| compound | space group | system | method | lowest barrier to long-range interstitial Cu migration with the HSE06 hybrid functional [eV] |
|---|---|---|---|---|
| bixbyite Al2O3 | Ia-3 | ion: Cu, by: interstitial, directions: 1 | HSE06 (on a learned potential's structures, which DFT didn't relax again where its forces were small, with any size correction from that potential's own relaxations, and in HSE06's lattice) | 1.86 |
| cubic pyrochlore yttrium pyrogermanate | - | - | a search for hops corrected in HSE06 (with a learned potential, which alone relaxed some or all structures) | 1.96 |